Calculated properties

compound, symmetry, case, functional, length of lattice vector a [Å], c lattice constant [Å], avg. dopant–NN distance (6 neighbors) [Å], ΔV_atom/V_atom [%]
Ti3InN, R-3m, "S substituting for N, 1 in 7", r2SCAN meta-GGA, 5.995, 7.334, 2.329, 4.026